DFT results

(100)-oriented Cd5TeS4 surface (I-4m2), terminated by Cd5TeS4 over Cd5TeS4; r2SCAN+rVV10; outward displacement of the outermost Te atoms relative to the slab centre: 0.51 angstrom
CsCuS4 (P212121), P on the S site (P_{S}), Wyck. 4a, frac. coords. 0.15 0.36 0.85, most defect-favoring growth limit; r2SCAN+rVV10 with HSE06 band edges; E_form at the VBM (q = +1): 1.30 eV; E_form at the VBM (q = 0): 2.01 eV; E_form at the VBM (q = -1): 3.54 eV
sapphire (aluminium oxide), Ti–Y complex (Ti_{Al}–Y_{Al}); DFT-HSE06 (remark: shallow levels aren't counted); highest stable q: 2 e; lowest charge at which the defect is stable: -2 e
Ag2CdSiTe2Se2 (C2), H at an interstitial site (H_{i}); DFT-HSE06; (+1/-1) CTL above the VBM: 0.77 eV; (+1/-1) CTL below the CBM: 0.56 eV
CdZn3O4 (Pmn21), Zn vacancy (V_{Zn}), Wyckoff position 4b at (0.25, 0.34, 0.5); r2SCAN with HSE06 band edges; no. of unpaired electrons for defect charge +2: 0.00; no. of unpaired electrons for defect charge -1: 1; no. of unpaired electrons for defect charge -2: 0.00
LiCrBr4 (P2/m); r2SCAN+U+rVV10; energy of exfoliation: 14.1 meV/Å^2; exfoliation energy E_exf: 57 meV atom⁻¹; monolayer ionization potential: 6.85 eV; electron affinity (EA) of a single layer: 5.43 eV
HfZr3O8 (P-1), neutral Hf vacancy (V_{Hf}), Hf-rich conditions; DFT-r2SCAN; energy of formation: 15.27 eV
BiCuO2 (P21/m), Cu vacancy (V_{Cu}), growth conditions giving the lowest defect formation energy; r2SCAN+rVV10 with HSE06 band edges; E_form at the VBM (q = +1): 2.46 eV; E_form at the VBM (q = 0): 1.82 eV; E_form at the VBM (q = -1): 1.87 eV